DFT results

PtAg2Cu3(11-20) (No. 160), 5.4 Å slab by DFT-PBEsol → vacuum work function 4.6 eV
Ni12P5 (No. 2), Ni_{P}⁰ center (10-fold site), 34-atom simulation cell, P-rich chemical potentials by r2SCAN+rVV10 → E_f 3.2 eV
TaNb2W2Mo (No. 38) by SevenNet-0 (machine-learned potential) → isotropic shear modulus μ (Hill approximation) 37.73 GPa, VRH-averaged elastic modulus E 107.1 GPa, Hill-averaged Poisson ratio 0.419, longitudinal wave speed c_L in a polycrystal 4.504 km s⁻¹, transverse wave speed c_T in a polycrystalline solid 1.678 km s⁻¹, elastic-constant Debye temperature T_D 219.8 K
In3Al5P8 (No. 160), S_{P} center (site 1 of 8), 1-in-24 replacement by PET-MAD-S 1.6 (machine-learned potential) → substitution energy E_sub -0.5 eV
Zr2Zn3Ga3 (No. 47) by DFT-r2SCAN → unit cell dimension a 3.999 Å, lattice constant b 4.036 Å, unit-cell edge length c 8.144 Å
Ge2Bi2Te5 (No. 160), Cd_{Bi} center (site 2 of 2), 1-in-8 replacement by DFT-HSE06 → calculated largest energy gap near the Fermi level 0.625 eV, calculated energy gap between occupied and unoccupied states 0.000 eV
Rh2Pt (I4/mmm), (001) surface, 11.5 Å film by DFT-HSE06 → calculated band gap E_g 0.0 eV
RbKMoCl4Br2 (C2) by DFT-r2SCAN → maximum atom-resolved spin moment 1.502 Bohr magnetons
FePt2(10-10) (No. 194), 14.9 Å slab by DFT-r2SCAN → surface formation energy 1.8 J/m^2
CaLa3Te4 (P63/mmc), neutral La-on-Ca antisite, 64-atom cell, from the pure elements by DFT-PBEsol → E_f 0.0 eV
CoAg3C6N6 (No. 162), V_{Ag}⁰ center, calculated in a cell of 32 atoms by DFT-HSE06 → calculated largest energy gap near the Fermi level 4.352 eV, calculated energy gap between occupied and unoccupied states 0.528 eV, net magnetic moment of the simulation cell (spin only) 1 Bohr magnetons, maximum atom-resolved spin moment 0.296 Bohr magnetons
MgRh2Si (No. 225) by r2SCAN-L → calculated band gap E_g 0.0 eV